Computed values

A neutral Y vacancy (next to 3 Ge and 3 Te) in Y6Ge2BiTe3 [C2/m] (36-atom cell) was studied in optB88-vdW, where its DOS near EF (about ±0.4 eV) equals 0.276 states/eV per atom.
A neutral tantalum-site vacancy (next to 1 Nb and 7 W) in ordered Ta0.75Nb0.25W2 [P3m1, trigonal] (cell size N_atoms = 36) was studied in HSE03, where its DOS near EF (about ±0.4 eV) equals 0.470 states/eV per atom.